First-principles data

SiO2(101) surface (α-cristobalite) bearing 4.9 OH/nm² as single silanols, reaction O-Sb(OEt)2* + Te(SiMe3)2 → O-Sb(OEt)(Te(SiMe3))* + SiMe3(OEt) (ligand swap with a co-reactant; following O-H* + Sb(OEt)3 → O-Sb(OEt)2* + EtOH; the grafted Sb is bonded to one O of the surface), A = 1.63 nm² per surface cell
functional: rev-vdW-DF2//r2SCAN+rVV10
remark: not checked against measurements
surface reaction barrier from the adsorbed reactant, E_act: 0.88 eV
relative energy of the transition state (zero = separated reactants): 0.14 eV
energy barrier of the reverse surface reaction, from adsorbed products: 0.80 eV

H-Si(111) surface with each top Si atom singly terminated, etch step (*Si)GeH2Cl + H(g) → *Si• + GeH3Cl(g) (H• breaking the last Ge-Si back bond, from the Ge side), simulation cell of 1.15 nm²
functional: r2SCAN+rVV10
remark: its k-points omit Γ, so the gap may be too wide
slab HOMO energy vs. vacuum before the reaction step: -5.34 eV
lowest unoccupied level of the slab relative to the vacuum level before reaction: -3.91 eV
highest occupied eigenvalue of the reacted slab, referenced to the vacuum level, with no gas-phase products present: -5.06 eV
lowest unoccupied energy level of the slab relative to vacuum after the reaction step and removal of any gaseous product: -3.94 eV

amorphous ternary oxide containing gallium and zinc in a mole ratio of 5 to 1, O atom (bonded to 3 Ga; 2.80 Å from the defect) at an O vacancy (charge 0; the missing O was bonded to 3 Ga and 1 Zn; nearest metals Ga at 1.6 Å, Ga at 1.8 Å, Ga at 2.1 Å, Zn at 2.7 Å and Ga at 3.5 Å)
functional: LAK on r2SCAN geometries
remark: such values missed their lab check; a learned potential made the glass
¹⁷O quadrupolar coupling constant C_Q: 5.18 MHz

amorphous phase of In-Ga-Zn-O with 2:1:3 cation stoichiometry, O atom (neighbours Zn at 2.08 Å (which has 4 O), In at 2.11 Å (4 O), In at 2.11 Å (5 O), In at 2.35 Å (6 O); 1.98 Å from the defect) at an O vacancy (charge +2; the missing O was bonded to 2 In and 2 Zn; nearest metals Zn at 2.1 Å, In at 2.3 Å, In at 2.3 Å, Zn at 2.4 Å and Zn at 3.5 Å), 1 eV broadening, energies calibrated against the measured ZnO peak
functional: r2SCAN with half a core hole
remark: such values missed their lab check; a learned potential made the glass
O K-edge absorption onset at a cross section of 0.25 Mb: 531.12 eV
center of gravity of the O K-edge absorption from 528 to 548 eV: 538.47 eV
O K-edge XANES peak energy (peak 1 of 4): 533.1 eV
energy of the 2nd of 4 peaks in the O K-edge XANES: 536.4 eV
position of the 3rd of 4 oxygen K-edge X-ray absorption peaks: 539.2 eV
4th peak energy in O K-XANES (of 4 peaks): 542.8 eV

4H-SiC, N_C–Ti_Si pair, 4H polytype, charge 0, spin 1/2, on the hexagonal site of C and the quasi-cubic site of Si, about Cs symmetry, nucleus: Ti with 3 C at 2.01 to 2.13 Å and 1 N at 2.11 Å, part of the defect and with the most spin
functional: hybrid DFT (HSE06)
remark: transition-metal guests' couplings missed their lab check; the orbital term is left out, and may be large
dipolar hyperfine constant T for ⁴⁷Ti (A∥ = a_iso + 2T): 13.0 MHz

the gas-phase oxidative addition Ru(C2H5)Cp(CO) + HF → RuH(C2H5)CpF(CO)
functional: transition-state theory with Eckart tunneling on PBE0-D3(BJ)//ωB97X-D3(BJ)
remark: the same calculation in ωB97M-V missed its lab check on rates; part of the path wasn't followed, so the barrier may be higher; may be far slower at low pressure
log10 of the high-pressure-limit rate constant (cm³ molecule⁻¹ s⁻¹) at 100 °C: -25.0
log10 of the high-pressure-limit rate constant (cm³ molecule⁻¹ s⁻¹) at 200 °C: -22.5
log10 of the high-pressure-limit rate constant (cm³ molecule⁻¹ s⁻¹) at 300 °C: -20.8
log10 of the high-pressure-limit rate constant (cm³ molecule⁻¹ s⁻¹) at 400 °C: -19.6

PtAl2 (Fm-3m), Fe migration by the vacancy mechanism, on Al's site, paired with a vacancy of Al
functional: PBEsol on r2SCAN geometries
remark: not checked against measurements; activation energies built on it missed their lab check
migration barrier in all three dimensions: 0.92 eV
peak energy of the highest impurity–vacancy exchange step, measured from the most strongly bound impurity–vacancy pair: 0.92 eV

ZnInGaO4 (R3m), H on O's site, ordered model, (1 Ga + 3 Zn)-coordinated O site, charge +1, no free-carrier scattering, 1e20 defects/cm³
functional: r2SCAN + T-matrix and Boltzmann transport
remark: this method missed its lab check on dopants that give free carriers; the defect's scattering is probably a little low; the real, disordered material conducts heat much less well
c-axis lattice thermal conductivity κ_L at room temperature: 15.2 W/m·K

amorphous Ga-Zn oxide (Ga:Zn = 1:1), O atom (neighbours Ga at 1.86 Å (which has 5 O), Ga at 1.88 Å (5 O), Zn at 1.94 Å (4 O), Zn at 2.45 Å (4 O); 2.51 Å from the defect) at interstitial H (charge -1; as H on metal; nearest metals Zn at 1.7 Å, Ga at 1.8 Å, Zn at 3.1 Å, Zn at 3.2 Å and Ga at 3.2 Å)
functional: DFT (r2SCAN)
remark: not checked against measurements; a learned potential made the glass; usually not the lowest form at this charge; without the cell's charged background, about 0.2 eV higher per unit of positive charge; with the core hole its sign may differ
O 1s XPS binding energy shift (initial-state approximation) referenced to the mean of all O sites in the defect-free film: -0.84 eV
initial-state O 1s core-level binding energy shift relative to the same atom in the defect-free structure: -0.84 eV

Zr-site-substituted SrZrO3 in the perovskite structure (6 Sn per 8 f.u.), stress-free P21/m structure, one SQS configuration
functional: DFT-PBEsol
remark: not checked against measurements
lowest zone-centre optical mode frequency (40-atom cell, LO–TO splitting neglected): 69 cm^-1
max. optical phonon freq. at Γ (40-atom cell, no NAC): 770 cm^-1

chlorinated (-111) surface of monoclinic HfO2 carrying 2.3 terminal (singly bonded) and 6.9 bridging Cl per nm², surface Cl atom (bonded to H and Hf; donating an H bond to Cl; 0.9 Å above the adsorbate-free surface's top heavy atom) beside reacted HF (split into F (on Hf) and H (on Cl)), 0.76 nm⁻² coverage
functional: r2SCAN+rVV10
remark: other products may be lower
bonded Cl–H distance: 1.34 angstrom
bonded Cl–Hf distance: 3.05 angstrom
hydrogen-bond distance from the donated H to the Cl acceptor: 1.99 angstrom

InAlP2 (P-4m2) with Cd on 6.25% of the Al sites (6.8×10²⁰ cm⁻³), ordered alloy, periodic array of neutral dopants, at the undoped r2SCAN lattice, no spin-orbit coupling
functional: TASK on r2SCAN geometries
remark: not checked against measurements
depth of the Fermi level below the VBM: 0.167 eV
conduction band minimum relative to the Fermi level: 2.721 eV

zincblende CdTe, Zn_Cd, ground-state structure at each charge state q
functional: DFT (r2SCAN)
remark: not checked against measurements
V_rel (q = 0): -14.8 Å3
slope of the defect formation energy versus biaxial strain in the (001) plane (tensile positive) for charge state 0: 24 meV/%
formation energy change per unit tensile strain under [110] uniaxial stress, defect charge 0: 12 meV/%

Ti at the coincidence interface of Cu(111) with Mo(110), one solute atom per 1.11 nm², matched at 10:8 surface cells, rotated by 5.3°, Mo strained by 0.3% and -1.7%
functional: DFT (r2SCAN)
remark: not checked against measurements; an idealized interface, with no sites tried inside the Mo; the conductor would break within itself first
solute energy on the Mo cleavage surface minus that on a substitutional site in bulk Cu (negative means segregation): 0.00 eV

aqueous [WOCl2(OH)(H2O)2] + H⁺ + e⁻ ⇌ [WCl2(OH)2(H2O)2]
functional: ωB97M-V/SMD//B3LYP-D4 with 12 explicit outer waters
remark: the method's mean absolute error on like measurements is 0.19 V
E⁰ vs. standard hydrogen electrode: -0.46 V

loss of one O atom from adsorbed N2O to the Ru(0001) surface, leaving N2* and O*, at a CH2CHCH2 precoverage of 2.9 per nm², in-plane cell area 1.02 nm²
functional: harmonic transition-state theory on RPBE//rev-vdW-DF2
log10(k_f/s⁻¹) at 200 °C: 11.7
log10(k_f/s⁻¹) at 300 °C: 12.0
log10(k_f/s⁻¹) at 400 °C: 12.2
lg(k_rev/s⁻¹) at 300 °C, site-normalised, unit coverages: -14.2
decadic logarithm of the reactive sticking coefficient at 300 °C in the absence of blocking by the layer: -2.6

Re (P6_3/mmc), (0001)[2-1-10] shear loading, all other σ_ij = 0
functional: DFT-PBEsol
remark: the same calculation in r2SCAN missed its lab check; in r2SCAN the structure is unstable, or nearly so, even before it's strained; earlier instabilities weren't tested
theoretical strength in shear τ_th (first local maximum of the Cauchy stress): 18.2 GPa

near-interface N_O in an a-SiO2/a-InGaZnO4 stack, 5.5 Å into the amorphous SiO2 from interface 1, at a site bonded to 2 Si, Fermi level at the VBM of amorphous InGaZnO4, against N2 molecules and O2 molecules
functional: hybrid DFT (HSE06)
remark: one site in one model; includes a wider rearrangement of the stack; not converged with the cell's size; an unsure charge correction; not checked against measurements
ΔH_f (q = +5): 0.94 eV
ΔH_f (q = +4): 1.33 eV
ΔH_f (q = +3): 1.57 eV

gas-phase reaction Hf(CH3O)3I + HI → Hf(CH3O)2I2 + CH3OH
functional: CCSD(T)//ωB97X-D3(BJ)
remark: the same calculation in ωB97M-V missed its lab check on transition metals' reaction enthalpies
Δ_rH(298 K): -9.5 kJ mol⁻¹

Mo((CH3)3CN)2(N(CH3)2)2* dissociating to Mo((CH3)3CN)2(CH3NCH2)(N(CH3)2)* + H* on Mo(110) with θ(Zn) = 14.3 nm⁻², in-plane cell area 1.75 nm²
functional: RPBE//rev-vdW-DF2
remark: it binds differently on the clean surface
transition-state energy relative to that on the clean surface, both referenced to the gas phase: 2.84 eV

an O vacancy near the interface of SiO2 on 4H-SiC(1-100), 1.3 Å into the amorphous SiO2 from interface 1, at a site bonded to 2 Si
functional: DFT (r2SCAN)
remark: one site in one model; one charge is only metastable; not converged with the cell's size; the same calculation in HSE06 missed its lab check
ε(+1/0) − E_VBM, 4H-SiC: -1.44 eV

diamond-cubic Ge (Fd-3m), N_Ge–O_i pair, spin magnetic moments of 1 and 0 μB in charge states 0 and -1, respectively
functional: DFT (r2SCAN)
remark: this method missed its lab check
acceptor level (0/-) above E_v: 0.19 eV
acceptor level (0/-) below E_c: 0.26 eV

gas-phase oxidative addition Rh(EtCp)(CO) + H2O → RhH(EtCp)(OH)(CO)
functional: PBE0-D3(BJ)//ωB97X-D3(BJ)
remark: the same calculation in ωB97M-V missed its lab check on transition metals' reaction enthalpies
Δ_rH(298 K): -47.5 kJ mol⁻¹

(100)-oriented Si0.5Ge0.5 with a bare surface (tilted dimers, p(2×2) superstructure), F atom (bonded to Si of the surface) of reacted WF6 (split into F5W (on Ge and Si) and F (on Si)), 0.82 nm⁻² coverage
functional: r2SCAN ΔSCF on r2SCAN+rVV10 geometries
remark: not checked against measurements; one random arrangement of the alloy; other products may be lower; less sure, as electrons probably drifted into a level that the hole pulls down
F 1s core-level shift (CLS) from the line of F bound to W in gas-phase WF6: -3.12 eV
final-state contribution to the F 1s core-level shift relative to F bonded to W in gas-phase WF6: -1.59 eV